Calculated properties

| Formula | System | Theory | Remark | Result |
|---|---|---|---|---|
| amorphous Si42C10O64 cell representing H-free SiOC with 9 at.% C | one N2 molecule | r2SCAN on r2SCAN+rVV10 geometries | not checked against measurements; the glass is a bond-switching model; for the intact gas, which may also react with the glass; in some cells the top is approximate, as no saddle converged | energy barrier for permeation from the gas phase to the highest saddle point on the most favourable path through the glass, median across 5 simulation cells 0.86 eV; 5-cell median of the bottleneck energy on the easiest diffusion path through the glass, relative to the most stable site 0.95 eV |
| one carbon atom incorporated in delta-phase Ni2Si at the silicon lattice site 3.5 Å below the (100) surface terminated by nickel | indexed with b < a < c | rev-vdW-DF2 | this method missed its lab check on pure metals; the clean slab may be magnetic | substitution energy of C for Si (C referenced to gas-phase CH4 minus 2 H2, Si to solid Si) 4.17 eV |
| aqueous conversion of [CrF(H2O)5]⁺ (octahedral, quintet) to [CrF(H2O)3]⁺ (square planar, quintet) | stoichiometry completed with H₂O(l) | PBE0-D3(BJ)/SMD//B3LYP-D4 with no outer waters | not checked against measurements | standard ΔG at 25 °C -6.0 kJ mol⁻¹ |
| a-Ta2O5 | reaction Ta-O + HF → Ta-F + H-O of one molecule with one Ta-O bond, scissile bond of 1.89 Å chosen to give a low-energy product, attacked Ta center 6-fold coordinated by O, departing O 2-fold by Ta with a bond angle of 151° | r2SCAN+rVV10 | a learned potential made the glass; other bonds change too; the molecule splits at another bond first; the attacked bond doesn't fully break | ΔE_ZPE for the reaction (starting from the free gas and the empty glass) 0.11 eV |